Cd2Sn2S3Se (Cm), on the lattice of Sn2Pb2S3Se
functional: DFT (PBEsol)
remark: without LO-TO splitting
highest zone-center phonon frequency: 241 cm-1

Nb4Ta3Mo2 (P-3m1)
functional: HISS
remark: doubtful
density of states within about 0.2 eV of the Fermi level: 0.860 states/eV per atom

MgSc2GeO6 (P-3m1, #164), +1.6% isotropic strain within the (0001) plane
functional: rigid-ion Morse (force field)
lowest optical phonon at the zone centre (negative if imaginary): -100.2 cm⁻¹

CdZn4SeTe4 (R3m, #160), -2.4% isotropic strain within the (10-10) plane
functional: PET-MAD-S 1.6 (machine-learned potential)
remark: without LO-TO splitting
highest zone-center phonon frequency: 229 cm-1

Ga3N2As (P3m1, #156), +2% isotropic strain within the (10-10) plane
functional: DFT (r2SCAN)
density of states within about 0.4 eV of the Fermi level: 0.093 states/eV per atom
mean in-plane stress, positive in tension: 4.613 GPa

IrAgCu3 (Cm, #8)
functional: DFT (PBEsol)
remark: doubtful: it relaxed to a cell whose proportions differ from the given one's by over 8%
elastic constant C33: 293.4 GPa
elastic constant C44: 50.54 GPa
Poisson's ratio (Hill average): 0.332
longitudinal speed of sound in a polycrystal: 4.783 km/s
transverse speed of sound in a polycrystal: 2.399 km/s
elastic Debye temperature: 339.8 K

MgYPtGe2 (I-4m2, #119)
functional: PET-OMat-S (machine-learned potential)
formation energy: -0.75 eV/atom

VCu (P2_1/m, #11)
functional: PET-MAD-S 1.6 (machine-learned potential)
remark: doubtful: it relaxed to a cell whose proportions differ from the given one's by over 8%
formation energy: 0.14 eV/atom

tetragonal perovskite strontium hafnate, +2% isotropic strain within the (001) plane
functional: PET-OMAD-S+D3(BJ) (machine-learned potential)
volume: 13.6 Å³/atom

InAl3N2As2 (P3m1, #156), +0.5% isotropic strain within the (11-20) plane
functional: hybrid DFT (HSE06)
density of states within about 0.2 eV of the Fermi level: 0.051 states/eV per atom

In2ZnSiN4 (Pm, #6)
functional: HISS
calculated smallest direct gap: 2.469 eV

LaTiRh2Zn (I-4m2, #119)
functional: r²SCAN+rVV10
volume: 18.7 Å³/atom

Hf2ZrS3Se3 (P3m1, #156)
functional: HSE06+D3
calculated smallest direct gap: 1.701 eV

GaB5P6 (P31m, #157)
functional: PBEsol+D3
volume: 12.7 Å³/atom

DyCuP2 (I-4m2)
functional: DFT (PBEsol)
net magnetic moment: 1.16 μB/atom

Ti3TaN (Pm-3m, #221)
functional: DFT (PBEsol)
phonon-limited resistivity at 300 K: 17.3 μΩ cm

WSTe (R3m, #160), -1% isotropic strain within the (0001) plane
functional: optB88-vdW
volume: 21.7 Å³/atom

Cr2MoFe (Fm-3m), on the lattice of V2MoFe
functional: DFT (r2SCAN)
remark: doubtful
net magnetic moment: 0.44 μB/atom

Ga4Sn (C2/m, #12)
functional: hybrid DFT (HSE06)
calculated band gap: 0.00 eV

LaIr2Al2 (I4/mmm, #139), same cell size and shape as LaIr2Ga2
functional: DFT (PBEsol)
density of states within about 0.2 eV of the Fermi level: 0.503 states/eV per atom
Drude plasma energy (mean over directions): 4.629 eV
Drude plasma energy (in the basal plane): 3.771 eV
Drude plasma energy (along c): 5.986 eV
resistivity times mean free path, ρλ (mean over directions): 13.67 10⁻¹⁶ Ω m²
resistivity times mean free path, ρλ (in the basal plane): 20.59 10⁻¹⁶ Ω m²

BaSrF2Br2 (P4mm, #99)
functional: HSE06+BSE
refractive index at 589 nm with excitons: 1.938

LaInC (P4/nmm)
functional: hybrid DFT (HSE06)
remark: doubtful
density of states within about 0.2 eV of the Fermi level: 0.488 states/eV per atom

Ta2Ag (I4/mmm, #139)
functional: PET-OMAD-S (machine-learned potential)
remark: doubtful: the cell is unstable against strain in DFT
elastic constant C11: 299.0 GPa
elastic constant C12: 87.00 GPa
elastic constant C13: 135.7 GPa
elastic constant C33: 232.1 GPa
elastic constant C44: 70.36 GPa

Mg2ScPd3 (P4/mmm, #123)
functional: DFT (PBEsol)
resistivity times mean free path, ρλ (along c): 7.767 10⁻¹⁶ Ω m²

Ag3Pd (I4/mmm, #139), same cell size and shape as Ag3Cu
functional: DFT (PBEsol)
remark: without LO-TO splitting
highest zone-center phonon frequency: 211 cm-1

MgCeSn (I4/mmm), +1% biaxial strain in the (100) plane
functional: DFT (PBEsol)
lattice constant c: 16.26 Å
density: 5.891 g/cm³
mean distance to the nearest neighbour: 3.118 Å
shortest distance from Sn to its first shell of neighbours: 3.076 Å
longest distance from Sn to its first shell of neighbours: 3.239 Å
strain normal to the (100) plane: -0.758 %

CaCdCu4O6 (Pmm2, #25), biaxially strained by +3% in the (100) plane, cell otherwise fixed
functional: DFT (r2SCAN)
remark: doubtful: two programs disagree under PBEsol
shortest distance from Cu to its first shell of neighbours: 1.875 Å

CsAgTe (P-6m2, #187)
functional: DFT (LDA)
elastic Debye temperature: 176.1 K

AgAuInAlS2Se2 (C2, #5)
functional: PBEsol+D3
calculated band gap: 0.65 eV

Ta10VMo (I4/mmm)
functional: SOGGA
density of states within about 0.4 eV of the Fermi level: 1.249 states/eV per atom
energy of mixing from Ta5V and Ta5Mo in the P4/mmm structure: 0.007 meV/atom

VRuGe (P-6m2, #187)
functional: HSE12s
volume: 13.6 Å³/atom

KInSi2O6 (C2/c, #15)
functional: DFT (r2SCAN)
static dielectric constant: 6.9